[PBEsol] hexagonal La2O3 (P-3m1), interstitial calcium (Ca_i) diffusion, path: the lowest for long-range travel within one plane, charge +2 (remark: not checked against measurements): diffusion barrier = 1.68 eV, migration volume (positive if pressure raises the barrier) = 20.7 Å^3, ∂Em/∂ε_biax in the (001) plane, tensile strain positive = 289 meV/%, smallest signed change in migration barrier per unit tensile strain over all orientations, uniaxial stress along [100] = 27 meV/%, maximum strain derivative of the migration barrier over orientations, uniaxial stress along [100] (tensile strain positive) = 79 meV/%
[PBEsol on r2SCAN geometries] orthorhombic TiSi2 (Cmcm), interstitial silver (Ag_i) diffusion, a < c < b (remark: not checked against measurements): in-plane migration barrier, (010) plane = 1.64 eV, upper bound on the barrier to 3D long-range migration, Em = 2.49 eV, solution energy at the highest saddle point, relative to bulk Ag = 6.23 eV
[PBEsol] wurtzite BeO, interstitial sulfur (S_i) diffusion, path: the lowest for long-range travel along one line, charge +2 (remark: not checked against measurements): diffusion barrier = 0.68 eV
[RPBE] diffusion of the substitutional Si–V_Al complex along the [1-10]-axis Σ3 (111) symmetric tilt grain boundary of IrAl (CsCl type) (remark: not checked against measurements): migration energy along [1-10] = 1.69 eV, migration energy along [11-2] = 1.69 eV, lowest activation energy for migration along the boundary minus that in the bulk = -0.63 eV, migration barrier in the easiest direction minus the bulk's, plus the segregation energy = 0.05 eV
[PBEsol] diffusion of the interstitial O along the Σ3 (111)[1-10] symmetric tilt grain boundary in fluorite NiSi2 (remark: not checked against measurements): migration energy along [1-10] = 1.44 eV, migration energy along [11-2] = 1.44 eV, lowest activation energy for migration along the boundary minus that in the bulk = 0.70 eV, migration barrier in the easiest direction minus the bulk's, plus the segregation energy = -0.89 eV
[optB86b-vdW on r2SCAN geometries] TiAlN2 (I41/amd), Pd migration by the interstitial mechanism, an ordered alloy (remark: not checked against measurements): migration energy along [100] = 1.69 eV, migration barrier in all three dimensions = 1.81 eV, solution energy at the highest saddle point, relative to bulk Pd = 10.49 eV
[r2SCAN] hexagonal MoC (P-6m2), interstitial silver (Ag_i) diffusion (remark: not checked against measurements): in-plane migration barrier, (001) plane = 1.90 eV, migration barrier in all three dimensions = 3.14 eV, solution energy at the highest saddle point, relative to bulk Ag = 13.51 eV, true interstitial energy above the ground-state configuration on a host lattice site = 1.19 eV, interstitial migration energy Em along a path that never takes a substitutional site = 3.24 eV
[PBEsol on r2SCAN geometries] W (Pm-3n), Pt migration by the vacancy mechanism, on W's site, paired with a vacancy of W (remark: not checked against measurements): migration barrier in all three dimensions = 3.50 eV, E_saddle,max (solute hops) − E_min (solute–vacancy pair) = 2.95 eV, Eb(solute–vacancy), with Eb > 0 for attraction = 0.38 eV
[RPBE on r2SCAN geometries] cubic RhAl (Pm-3m), vacancy-assisted titanium migration, on the Al sublattice, in a pair with one Al vacancy (remark: not checked against measurements; activation energies built on it missed their lab check): migration barrier in all three dimensions = 2.54 eV, E_saddle,max (solute hops) − E_min (solute–vacancy pair) = 2.54 eV
[DD-PBE0] diffusion of the O self-interstitial along the (001) twin boundary in monoclinic HfO2, q = -2 (remark: the same calculation in r2SCAN missed its lab check; no finite-size charge correction): migration energy along [100] = 1.09 eV, migration energy along [010] = 1.09 eV, lowest activation energy for migration along the boundary minus that in the bulk = 0.85 eV
[PBEsol on r2SCAN geometries] cubic HfC (Fm-3m), vacancy-assisted germanium migration, on the C sublattice, in a pair with one C vacancy (remark: not checked against measurements; activation energies built on it missed their lab check): migration barrier in all three dimensions = 3.46 eV, E_saddle,max (solute hops) − E_min (solute–vacancy pair) = 3.42 eV
[PBEsol on r2SCAN geometries] hexagonal TiB2 (P6/mmm), vacancy-assisted cadmium migration, on the Ti sublattice, in a pair with one Ti vacancy (remark: not checked against measurements; activation energies built on it missed their lab check): in-plane migration barrier, (001) plane = 5.56 eV, upper bound on the barrier to 3D long-range migration, Em = 8.86 eV, E_saddle,max (solute hops) − E_min (solute–vacancy pair) = 1.18 eV